Relaxed structures from a DFT study of the etch step (*O)2SiF2 + HF(g) → (*O)SiF3 + *OH (HF breaking the Si-O back bond; once the site has reacted with 2 HF) on bare α-quartz SiO2(0001), closed by siloxane bridges

They can include metastable forms, forms that only their symmetry keeps from distorting, and reference structures, such as a clean host or a free molecule. Many lattices were held, and may come from another functional. Learned potentials proposed many of the starting structures, and made any amorphous part.

A slab (3 F, 17 H, 77 O and 35 Si atoms), relaxed in r2SCAN+rVV10 with the first 56 atoms held:
132
Lattice="12.8783 0 0 -6.4392 11.153 0 0 0 25" pbc="T T F"
O 4.898 0.035 6
H 0.004 0.703 6.009
O 0.299 1.628 6
H 8.283 2.296 6.009
O 8.578 3.221 6
H 3.683 3.89 6.009
O 3.978 4.815 6
H -0.916 5.483 6.009
O -0.621 6.408 6
H 7.363 7.076 6.009
O 7.658 8.001 6
H 2.764 8.669 6.009
O 3.058 9.595 6
H -1.836 10.263 6.009
H 6.634 0.006 6.192
H 2.035 1.599 6.192
H 10.314 3.192 6.192
H 5.714 4.786 6.192
H 1.115 6.379 6.192
H -3.484 7.972 6.192
H 4.794 9.565 6.192
O 7.541 0.274 6.441
O 2.942 1.867 6.441
O -1.658 3.46 6.441
O 6.621 5.053 6.441
O 2.022 6.647 6.441
O -2.578 8.24 6.441
O 5.701 9.833 6.441
Si 4.106 0.968 7.098
Si -0.493 2.562 7.098
Si 7.786 4.155 7.098
Si 3.187 5.748 7.098
Si -1.413 7.341 7.098
Si 6.866 8.935 7.098
Si 2.267 10.528 7.098
O 9.677 0.513 7.697
O 5.077 2.107 7.697
O 0.478 3.7 7.697
O 8.757 5.293 7.697
O 4.157 6.887 7.697
O -0.442 8.48 7.697
O -5.042 10.073 7.697
O -0.869 1.538 8.291
O 7.41 3.131 8.291
O 2.81 4.724 8.291
O -1.789 6.317 8.291
O 6.49 7.911 8.291
O 1.891 9.504 8.291
O -2.709 11.097 8.291
Si 10.744 0.739 8.89
Si 6.144 2.333 8.89
Si 1.545 3.926 8.89
Si -3.054 5.519 8.89
Si 5.225 7.113 8.89
Si 0.625 8.706 8.89
Si -3.974 10.299 8.89
O 10.182 4.057 9.427
O 1.091 7.27 9.44
O 6.543 0.879 9.456
O 1.904 2.479 9.518
O 5.645 5.67 9.473
O -3.558 8.851 9.45
O 4.726 10.455 9.478
O 10.099 1.569 10.121
O 5.524 3.162 10.117
O 0.981 4.79 10.12
O -3.626 6.36 10.137
O 4.634 7.953 10.127
O 0.042 9.539 10.136
O -4.563 11.132 10.144
Si 10.304 3.069 10.683
Si 5.576 4.655 10.719
Si 0.981 6.287 10.706
Si -3.627 7.861 10.716
Si 4.642 9.445 10.731
Si 0.047 11.041 10.722
Si 1.896 1.462 10.763
H -0.465 2.544 11.323
O -1.096 3.298 11.274
O -0.359 6.459 11.599
O 7.747 0.262 11.666
O 3.129 1.808 11.733
O 4.288 4.782 11.692
O 6.87 4.903 11.656
O 2.212 6.579 11.712
O 7.941 7.975 11.663
O -2.382 8.222 11.681
O 3.338 9.537 11.689
O 5.895 9.789 11.695
O -1.251 11.136 11.691
O 0.589 1.545 11.771
O 9.28 3.383 11.884
H -0.664 4.057 12.584
Si -0.396 6.115 13.202
Si 7.901 0.33 13.282
Si 4.274 4.602 13.316
Si 7.033 5.016 13.271
Si 2.324 6.635 13.334
Si 7.922 7.768 13.284
Si -2.233 8.254 13.296
Si 3.293 9.371 13.315
Si 6.038 9.821 13.313
Si -1.261 10.966 13.317
Si 0.555 1.383 13.427
Si 3.291 1.88 13.352
Si 9.043 3.029 13.45
O -0.289 4.53 13.374
O 8.048 6.205 13.629
O 8.998 1.433 13.658
O 4.325 3.042 13.715
O 3.32 7.824 13.741
O -1.193 9.403 13.71
O -5.778 10.956 13.718
O -1.736 6.795 13.811
O 6.56 8.394 13.844
O 1.952 10.057 13.845
O 3.831 0.464 13.889
O 6.449 0.6 13.928
O 7.614 3.639 13.85
O 2.937 5.257 13.894
O 5.588 5.307 13.925
O 0.849 6.838 13.944
O -3.685 8.518 13.942
O -0.794 1.94 14.047
O 1.843 2.141 14.013
O 4.587 10.1 13.953
O 10.173 3.63 14.422
Si -1.521 2.842 15.176
H -2.573 6.118 15.354
F -0.556 3.781 15.964
F 10.747 1.852 16.231
F -2.909 5.921 16.199

A slab (3 F, 17 H, 77 O and 35 Si atoms), relaxed in r2SCAN+rVV10 with the first 56 atoms held:
132
Lattice="12.8783 0 0 -6.4392 11.153 0 0 0 25" pbc="T T F"
O 4.898 0.035 6
H 0.004 0.703 6.009
O 0.299 1.628 6
H 8.283 2.296 6.009
O 8.578 3.221 6
H 3.683 3.89 6.009
O 3.978 4.815 6
H -0.916 5.483 6.009
O -0.621 6.408 6
H 7.363 7.076 6.009
O 7.658 8.001 6
H 2.764 8.669 6.009
O 3.058 9.595 6
H -1.836 10.263 6.009
H 6.634 0.006 6.192
H 2.035 1.599 6.192
H 10.314 3.192 6.192
H 5.714 4.786 6.192
H 1.115 6.379 6.192
H -3.484 7.972 6.192
H 4.794 9.565 6.192
O 7.541 0.274 6.441
O 2.942 1.867 6.441
O -1.658 3.46 6.441
O 6.621 5.053 6.441
O 2.022 6.647 6.441
O -2.578 8.24 6.441
O 5.701 9.833 6.441
Si 4.106 0.968 7.098
Si -0.493 2.562 7.098
Si 7.786 4.155 7.098
Si 3.187 5.748 7.098
Si -1.413 7.341 7.098
Si 6.866 8.935 7.098
Si 2.267 10.528 7.098
O 9.677 0.513 7.697
O 5.077 2.107 7.697
O 0.478 3.7 7.697
O 8.757 5.293 7.697
O 4.157 6.887 7.697
O -0.442 8.48 7.697
O -5.042 10.073 7.697
O -0.869 1.538 8.291
O 7.41 3.131 8.291
O 2.81 4.724 8.291
O -1.789 6.317 8.291
O 6.49 7.911 8.291
O 1.891 9.504 8.291
O -2.709 11.097 8.291
Si 10.744 0.739 8.89
Si 6.144 2.333 8.89
Si 1.545 3.926 8.89
Si -3.054 5.519 8.89
Si 5.225 7.113 8.89
Si 0.625 8.706 8.89
Si -3.974 10.299 8.89
O 10.224 4.056 9.41
O 6.54 0.879 9.457
O 1.93 2.48 9.497
O 5.628 5.661 9.456
O 1.037 7.253 9.45
O -3.559 8.858 9.472
O 4.729 10.447 9.456
O 10.132 1.576 10.126
O 5.542 3.164 10.128
O 0.962 4.762 10.132
O -3.62 6.356 10.14
O 4.611 7.945 10.12
O 0.047 9.542 10.138
O -4.587 11.14 10.134
Si 1.873 1.473 10.748
Si 10.246 3.088 10.694
Si 5.552 4.664 10.714
Si 0.957 6.266 10.718
Si -3.609 7.855 10.729
Si 4.639 9.441 10.707
Si 0.049 11.043 10.725
H -0.496 2.868 11.376
O -1.304 3.379 11.548
O 7.75 0.262 11.666
O 0.55 1.637 11.726
O 3.108 1.786 11.731
O 9.057 3.359 11.749
O 4.251 4.771 11.677
O 6.818 4.998 11.662
O -0.358 6.369 11.653
O 2.211 6.608 11.683
O 7.965 7.946 11.688
O -2.361 8.212 11.692
O 3.348 9.582 11.674
O 5.914 9.738 11.654
O -1.247 11.139 11.697
Si 7.918 0.366 13.278
Si 3.272 1.88 13.348
Si 8.956 3.083 13.348
H -0.837 3.992 13.324
Si 4.222 4.619 13.304
Si 6.964 5.047 13.276
Si -0.364 6.121 13.275
Si 2.333 6.698 13.302
Si 7.941 7.759 13.307
Si -2.211 8.243 13.31
Si 3.328 9.419 13.299
Si 6.076 9.819 13.265
Si -1.254 10.976 13.324
Si 0.538 1.399 13.364
O 8.998 1.5 13.619
O -5.731 10.965 13.598
O 4.28 3.065 13.716
O -0.159 4.59 13.679
O 8.018 6.194 13.69
O 3.361 7.864 13.701
O -1.19 9.413 13.721
O 7.516 3.641 13.817
O -1.726 6.791 13.833
O 3.841 0.481 13.9
O 6.462 0.608 13.93
O 2.896 5.301 13.874
O 5.523 5.343 13.928
O 0.872 6.956 13.918
O 6.585 8.41 13.854
O 2.008 10.115 13.866
O 4.638 10.14 13.92
O 1.816 2.144 13.992
O -3.666 8.504 13.959
O -0.806 1.897 14.095
O 10.122 3.79 14.217
H 10.004 4.71 14.485
Si -1.118 1.965 15.686
F 10.302 1.526 16.025
F -0.843 3.373 16.303
F -0.146 0.945 16.387

A slab (3 F, 17 H, 77 O and 35 Si atoms), relaxed in r2SCAN+rVV10 with the first 56 atoms held:
132
Lattice="12.8783 0 0 -6.4392 11.153 0 0 0 25" pbc="T T F"
O 4.898 0.035 6
H 0.004 0.703 6.009
O 0.299 1.628 6
H 8.283 2.296 6.009
O 8.578 3.221 6
H 3.683 3.89 6.009
O 3.978 4.815 6
H -0.916 5.483 6.009
O -0.621 6.408 6
H 7.363 7.076 6.009
O 7.658 8.001 6
H 2.764 8.669 6.009
O 3.058 9.595 6
H -1.836 10.263 6.009
H 6.634 0.006 6.192
H 2.035 1.599 6.192
H 10.314 3.192 6.192
H 5.714 4.786 6.192
H 1.115 6.379 6.192
H -3.484 7.972 6.192
H 4.794 9.565 6.192
O 7.541 0.274 6.441
O 2.942 1.867 6.441
O -1.658 3.46 6.441
O 6.621 5.053 6.441
O 2.022 6.647 6.441
O -2.578 8.24 6.441
O 5.701 9.833 6.441
Si 4.106 0.968 7.098
Si -0.493 2.562 7.098
Si 7.786 4.155 7.098
Si 3.187 5.748 7.098
Si -1.413 7.341 7.098
Si 6.866 8.935 7.098
Si 2.267 10.528 7.098
O 9.677 0.513 7.697
O 5.077 2.107 7.697
O 0.478 3.7 7.697
O 8.757 5.293 7.697
O 4.157 6.887 7.697
O -0.442 8.48 7.697
O -5.042 10.073 7.697
O -0.869 1.538 8.291
O 7.41 3.131 8.291
O 2.81 4.724 8.291
O -1.789 6.317 8.291
O 6.49 7.911 8.291
O 1.891 9.504 8.291
O -2.709 11.097 8.291
Si 10.744 0.739 8.89
Si 6.144 2.333 8.89
Si 1.545 3.926 8.89
Si -3.054 5.519 8.89
Si 5.225 7.113 8.89
Si 0.625 8.706 8.89
Si -3.974 10.299 8.89
O 10.183 4.058 9.429
O 1.09 7.27 9.44
O 6.545 0.88 9.457
O 1.904 2.479 9.518
O 5.646 5.67 9.472
O -3.559 8.851 9.45
O 4.727 10.456 9.481
O 10.099 1.57 10.12
O 5.523 3.162 10.116
O 0.981 4.789 10.12
O -3.625 6.36 10.137
O 4.633 7.953 10.126
O 0.041 9.54 10.136
O -4.563 11.132 10.144
Si 10.306 3.07 10.684
Si 5.576 4.655 10.718
Si 0.981 6.287 10.705
Si -3.626 7.862 10.716
Si 4.644 9.444 10.732
Si 0.048 11.041 10.722
Si 1.896 1.461 10.764
H -0.462 2.544 11.325
O -1.093 3.298 11.273
O -0.359 6.456 11.599
O 7.748 0.259 11.666
O 3.129 1.807 11.735
O 4.288 4.782 11.691
O 6.871 4.902 11.654
O 2.212 6.581 11.711
O 7.944 7.974 11.665
O -2.378 8.224 11.678
O 3.34 9.538 11.689
O 5.898 9.782 11.697
O -1.25 11.138 11.691
O 0.589 1.545 11.772
O 9.287 3.386 11.889
H -0.669 4.055 12.588
Si -0.396 6.113 13.202
Si 7.903 0.328 13.282
Si 4.275 4.602 13.315
Si 7.034 5.016 13.269
Si 2.324 6.635 13.333
Si 7.927 7.766 13.286
Si -2.229 8.257 13.292
Si 3.296 9.37 13.316
Si 6.042 9.817 13.316
Si -1.259 10.969 13.317
Si 0.556 1.382 13.428
Si 3.292 1.881 13.354
O -0.296 4.528 13.379
Si 9.044 3.028 13.453
O 8.052 6.202 13.628
O 9.001 1.431 13.656
O 4.326 3.043 13.715
O 3.321 7.823 13.74
O -1.19 9.405 13.709
O -5.774 10.955 13.716
O 7.613 3.637 13.848
O -1.734 6.798 13.808
O 1.955 10.056 13.847
O 3.834 0.466 13.892
O 6.452 0.601 13.928
O 2.937 5.256 13.892
O 5.589 5.308 13.922
O 0.85 6.834 13.944
O 6.567 8.392 13.851
O -3.68 8.52 13.939
O -0.794 1.937 14.047
O 1.843 2.141 14.015
O 4.591 10.098 13.953
O 10.169 3.624 14.436
Si -1.523 2.83 15.181
H -2.594 6.173 15.342
F -0.562 3.769 15.975
F 10.748 1.834 16.233
F -2.959 6.029 16.186

A slab (3 F, 17 H, 77 O and 35 Si atoms), relaxed in r2SCAN+rVV10 with the first 56 atoms held:
132
Lattice="12.8783 0 0 -6.4392 11.153 0 0 0 25" pbc="T T F"
O 4.898 0.035 6
H 0.004 0.703 6.009
O 0.299 1.628 6
H 8.283 2.296 6.009
O 8.578 3.221 6
H 3.683 3.89 6.009
O 3.978 4.815 6
H -0.916 5.483 6.009
O -0.621 6.408 6
H 7.363 7.076 6.009
O 7.658 8.001 6
H 2.764 8.669 6.009
O 3.058 9.595 6
H -1.836 10.263 6.009
H 6.634 0.006 6.192
H 2.035 1.599 6.192
H 10.314 3.192 6.192
H 5.714 4.786 6.192
H 1.115 6.379 6.192
H -3.484 7.972 6.192
H 4.794 9.565 6.192
O 7.541 0.274 6.441
O 2.942 1.867 6.441
O -1.658 3.46 6.441
O 6.621 5.053 6.441
O 2.022 6.647 6.441
O -2.578 8.24 6.441
O 5.701 9.833 6.441
Si 4.106 0.968 7.098
Si -0.493 2.562 7.098
Si 7.786 4.155 7.098
Si 3.187 5.748 7.098
Si -1.413 7.341 7.098
Si 6.866 8.935 7.098
Si 2.267 10.528 7.098
O 9.677 0.513 7.697
O 5.077 2.107 7.697
O 0.478 3.7 7.697
O 8.757 5.293 7.697
O 4.157 6.887 7.697
O -0.442 8.48 7.697
O -5.042 10.073 7.697
O -0.869 1.538 8.291
O 7.41 3.131 8.291
O 2.81 4.724 8.291
O -1.789 6.317 8.291
O 6.49 7.911 8.291
O 1.891 9.504 8.291
O -2.709 11.097 8.291
Si 10.744 0.739 8.89
Si 6.144 2.333 8.89
Si 1.545 3.926 8.89
Si -3.054 5.519 8.89
Si 5.225 7.113 8.89
Si 0.625 8.706 8.89
Si -3.974 10.299 8.89
O 10.184 4.049 9.406
O 4.733 10.443 9.446
O 6.533 0.878 9.46
O 1.931 2.477 9.49
O 5.636 5.667 9.469
O 1.033 7.254 9.454
O -3.543 8.865 9.479
O 10.158 1.578 10.141
O 5.534 3.164 10.124
O 0.987 4.764 10.137
O -3.634 6.36 10.132
O 4.619 7.948 10.124
O 0.037 9.538 10.136
O -4.587 11.139 10.134
Si 1.868 1.474 10.743
Si 10.298 3.097 10.7
Si 5.564 4.659 10.72
Si 0.974 6.262 10.717
Si -3.609 7.853 10.727
Si 4.65 9.448 10.705
Si 0.031 11.038 10.724
H -0.448 2.901 11.417
O -1.231 3.467 11.461
O 7.727 0.249 11.672
O 0.551 1.635 11.722
O 3.103 1.794 11.729
O 4.264 4.775 11.687
O 6.835 4.953 11.671
O -0.334 6.34 11.67
O 2.232 6.618 11.672
O 7.97 7.976 11.687
O -2.347 8.161 11.694
O 3.352 9.594 11.664
O 5.918 9.757 11.659
O -1.27 11.127 11.693
O 9.137 3.354 11.801
Si 7.89 0.328 13.285
Si 3.259 1.882 13.344
Si 4.241 4.615 13.31
Si 6.997 5.033 13.285
Si -0.308 6.124 13.281
Si 2.373 6.722 13.286
Si 7.939 7.77 13.306
Si -2.201 8.216 13.307
Si 3.339 9.428 13.288
Si 6.078 9.846 13.271
Si -1.281 10.962 13.32
Si 0.521 1.422 13.363
Si 8.993 3.043 13.38
O 8.969 1.452 13.643
O -5.731 10.992 13.616
O 4.271 3.061 13.726
O -0.022 4.583 13.671
O 8.018 6.209 13.668
O 3.418 7.868 13.677
O -1.197 9.399 13.714
O 7.578 3.648 13.845
O -1.681 6.767 13.849
O 3.816 0.476 13.894
O 6.437 0.581 13.936
O 2.909 5.312 13.872
O 5.549 5.316 13.936
O 0.913 7.003 13.908
O 6.596 8.44 13.86
O 1.99 10.071 13.851
O 4.634 10.162 13.915
O 1.803 2.181 13.986
O -3.647 8.478 13.964
O -0.826 1.89 14.052
O 10.165 3.647 14.315
H 0.615 4.471 14.388
Si 11.237 2.764 15.127
H -2.553 6.081 15.374
F -0.682 3.627 16.022
F 10.516 1.782 16.116
F -2.833 5.874 16.238

A slab (3 F, 17 H, 77 O and 35 Si atoms), relaxed in r2SCAN+rVV10 with the first 56 atoms held:
132
Lattice="12.8783 0 0 -6.4392 11.153 0 0 0 25" pbc="T T F"
O 4.898 0.035 6
H 0.004 0.703 6.009
O 0.299 1.628 6
H 8.283 2.296 6.009
O 8.578 3.221 6
H 3.683 3.89 6.009
O 3.978 4.815 6
H -0.916 5.483 6.009
O -0.621 6.408 6
H 7.363 7.076 6.009
O 7.658 8.001 6
H 2.764 8.669 6.009
O 3.058 9.595 6
H -1.836 10.263 6.009
H 6.634 0.006 6.192
H 2.035 1.599 6.192
H 10.314 3.192 6.192
H 5.714 4.786 6.192
H 1.115 6.379 6.192
H -3.484 7.972 6.192
H 4.794 9.565 6.192
O 7.541 0.274 6.441
O 2.942 1.867 6.441
O -1.658 3.46 6.441
O 6.621 5.053 6.441
O 2.022 6.647 6.441
O -2.578 8.24 6.441
O 5.701 9.833 6.441
Si 4.106 0.968 7.098
Si -0.493 2.562 7.098
Si 7.786 4.155 7.098
Si 3.187 5.748 7.098
Si -1.413 7.341 7.098
Si 6.866 8.935 7.098
Si 2.267 10.528 7.098
O 9.677 0.513 7.697
O 5.077 2.107 7.697
O 0.478 3.7 7.697
O 8.757 5.293 7.697
O 4.157 6.887 7.697
O -0.442 8.48 7.697
O -5.042 10.073 7.697
O -0.869 1.538 8.291
O 7.41 3.131 8.291
O 2.81 4.724 8.291
O -1.789 6.317 8.291
O 6.49 7.911 8.291
O 1.891 9.504 8.291
O -2.709 11.097 8.291
Si 10.744 0.739 8.89
Si 6.144 2.333 8.89
Si 1.545 3.926 8.89
Si -3.054 5.519 8.89
Si 5.225 7.113 8.89
Si 0.625 8.706 8.89
Si -3.974 10.299 8.89
O 10.17 4.056 9.43
O 1.095 7.271 9.439
O -3.561 8.85 9.447
O 6.542 0.879 9.456
O 1.902 2.476 9.514
O 5.647 5.67 9.472
O 4.726 10.455 9.48
O 10.099 1.569 10.122
O 5.524 3.161 10.117
O 0.99 4.79 10.122
O -3.62 6.362 10.138
O 4.635 7.952 10.128
O 0.041 9.539 10.136
O -4.561 11.131 10.147
Si 10.316 3.069 10.683
Si 5.581 4.654 10.716
Si 0.984 6.289 10.705
Si -3.624 7.863 10.717
Si 4.641 9.444 10.732
Si 0.046 11.04 10.722
Si 1.897 1.461 10.759
O -1.069 3.299 11.234
H -0.455 2.536 11.315
O -0.356 6.462 11.593
O 7.745 0.263 11.667
O 3.132 1.818 11.726
O 4.293 4.782 11.692
O 6.876 4.898 11.652
O 2.217 6.578 11.711
O 7.939 7.969 11.66
O -2.384 8.238 11.68
O 3.337 9.535 11.69
O 5.894 9.787 11.698
O -1.253 11.138 11.691
O 0.601 1.543 11.778
O 9.32 3.387 11.909
H -0.652 4.06 12.561
Si -0.409 6.116 13.199
Si 7.899 0.329 13.283
Si 3.299 1.883 13.339
Si 4.278 4.607 13.313
Si 7.04 5.016 13.265
Si 2.319 6.633 13.333
Si 7.926 7.769 13.282
Si -2.232 8.246 13.299
Si 3.291 9.368 13.316
Si 6.036 9.816 13.317
Si -1.263 10.963 13.316
Si 0.551 1.377 13.43
O -0.29 4.527 13.358
Si 9.056 3.027 13.469
O 8.047 6.206 13.634
O 8.997 1.429 13.662
O 4.324 3.046 13.72
O 3.315 7.822 13.743
O -1.198 9.405 13.716
O -5.779 10.954 13.718
O 7.62 3.639 13.849
O -1.736 6.798 13.798
O 6.561 8.389 13.844
O 1.949 10.055 13.845
O 3.83 0.47 13.888
O 6.446 0.601 13.927
O 2.94 5.256 13.896
O 5.595 5.303 13.923
O 0.847 6.825 13.946
O -3.687 8.527 13.937
O -0.801 1.959 14.02
O 1.849 2.142 14.017
O 4.585 10.097 13.954
O 10.158 3.613 14.481
Si -1.506 2.824 15.19
F -0.571 3.816 15.958
H 1.477 1.962 16.1
F 10.784 1.831 16.252
F 0.811 1.427 16.463

A slab (3 F, 17 H, 77 O and 35 Si atoms), relaxed in r2SCAN+rVV10 with the first 56 atoms held:
132
Lattice="12.8783 0 0 -6.4392 11.153 0 0 0 25" pbc="T T F"
O 4.898 0.035 6
H 0.004 0.703 6.009
O 0.299 1.628 6
H 8.283 2.296 6.009
O 8.578 3.221 6
H 3.683 3.89 6.009
O 3.978 4.815 6
H -0.916 5.483 6.009
O -0.621 6.408 6
H 7.363 7.076 6.009
O 7.658 8.001 6
H 2.764 8.669 6.009
O 3.058 9.595 6
H -1.836 10.263 6.009
H 6.634 0.006 6.192
H 2.035 1.599 6.192
H 10.314 3.192 6.192
H 5.714 4.786 6.192
H 1.115 6.379 6.192
H -3.484 7.972 6.192
H 4.794 9.565 6.192
O 7.541 0.274 6.441
O 2.942 1.867 6.441
O -1.658 3.46 6.441
O 6.621 5.053 6.441
O 2.022 6.647 6.441
O -2.578 8.24 6.441
O 5.701 9.833 6.441
Si 4.106 0.968 7.098
Si -0.493 2.562 7.098
Si 7.786 4.155 7.098
Si 3.187 5.748 7.098
Si -1.413 7.341 7.098
Si 6.866 8.935 7.098
Si 2.267 10.528 7.098
O 9.677 0.513 7.697
O 5.077 2.107 7.697
O 0.478 3.7 7.697
O 8.757 5.293 7.697
O 4.157 6.887 7.697
O -0.442 8.48 7.697
O -5.042 10.073 7.697
O -0.869 1.538 8.291
O 7.41 3.131 8.291
O 2.81 4.724 8.291
O -1.789 6.317 8.291
O 6.49 7.911 8.291
O 1.891 9.504 8.291
O -2.709 11.097 8.291
Si 10.744 0.739 8.89
Si 6.144 2.333 8.89
Si 1.545 3.926 8.89
Si -3.054 5.519 8.89
Si 5.225 7.113 8.89
Si 0.625 8.706 8.89
Si -3.974 10.299 8.89
O 10.181 4.058 9.43
O 1.089 7.27 9.44
O 6.544 0.88 9.457
O 1.906 2.479 9.517
O 5.647 5.671 9.474
O -3.558 8.852 9.451
O 4.726 10.455 9.479
O 10.101 1.57 10.122
O 5.524 3.162 10.116
O 0.981 4.789 10.12
O -3.627 6.361 10.135
O 4.632 7.953 10.126
O 0.041 9.539 10.136
O -4.563 11.132 10.144
Si 10.309 3.07 10.686
Si 5.578 4.655 10.719
Si 0.98 6.287 10.706
Si -3.627 7.861 10.716
Si 4.642 9.445 10.73
Si 0.047 11.04 10.722
Si 1.897 1.462 10.762
H -0.459 2.547 11.321
O -1.09 3.301 11.271
O -0.36 6.457 11.6
O 7.746 0.26 11.666
O 3.129 1.808 11.734
O 4.29 4.784 11.693
O 6.872 4.901 11.656
O 2.212 6.58 11.711
O 7.941 7.974 11.664
O -2.381 8.221 11.681
O 3.338 9.538 11.688
O 5.896 9.784 11.695
O -1.251 11.136 11.691
O 0.59 1.544 11.768
O 9.292 3.385 11.894
H -0.667 4.055 12.588
Si -0.397 6.114 13.203
Si 7.901 0.327 13.282
Si 4.275 4.603 13.316
Si 7.035 5.014 13.27
Si 2.324 6.635 13.332
Si 7.923 7.766 13.285
Si -2.233 8.254 13.295
Si 3.293 9.371 13.314
Si 6.038 9.819 13.313
Si -1.262 10.967 13.317
Si 0.555 1.381 13.424
Si 3.29 1.881 13.353
O -0.296 4.529 13.379
Si 9.046 3.026 13.458
O 8.051 6.203 13.629
O 8.999 1.429 13.658
O 4.325 3.043 13.715
O 3.322 7.824 13.738
O -1.193 9.404 13.71
O -5.776 10.955 13.715
O -1.736 6.796 13.811
O 6.562 8.392 13.846
O 1.951 10.054 13.845
O 3.831 0.466 13.891
O 6.449 0.6 13.928
O 7.615 3.637 13.851
O 2.938 5.258 13.893
O 5.591 5.305 13.925
O 0.849 6.837 13.943
O -3.685 8.518 13.941
O -0.797 1.938 14.037
O 1.841 2.141 14.012
O 4.587 10.1 13.951
O 10.168 3.618 14.445
Si -1.521 2.822 15.182
H -2.593 6.145 15.355
F -0.555 3.756 15.976
F 10.757 1.817 16.229
F -2.92 5.984 16.211
